KSrHfNbO6 (F-43m, #216); DFT-PBEsol; E_form: -3.05 eV atom⁻¹
CaAgBi (P-6m2); PET-OMat-S (machine-learned potential); E_form: -0.50 eV atom⁻¹